Calculated properties

Compound  Symmetry  Method  Result
Sr$_2$GeP$_2$  P2$_1$/c  r2SCAN+rVV10  bulk modulus B 48 GPa
Ni2VBO6  Pnma  r2SCAN+U  V/N 9 A^3/atom